First-principles data

| Formula | Symmetry | Functional | Result |
|---|---|---|---|
| Sc11Pd4Ga9 | Cmmm | r2SCAN | net magnetization 0.009 T; electron spin polarisation at ε_F 2 % |
| La3Rh4Zn4 | Immm | r2SCAN | G 21.7 GPa; Young's modulus E 60.6 GPa; lateral contraction ratio ν 0.40; volumetric mass density 8.43 g/cm³; bulk modulus under hydrostatic loading 99.6 GPa; universal anisotropy index A^U 2.4 |
| Mg₂FeRh₄Sn | P4/mmm | r2SCAN | magnetic moment on the iron atom 3.53 μB; magnetic moment on the rhodium atom 0.35 μB |
| KTl₃Pu₂Se₆ | C2/m | r²SCAN+rVV10 | magnitude of the Pu spin magnetic moment with spin-orbit coupling 4.09 μB |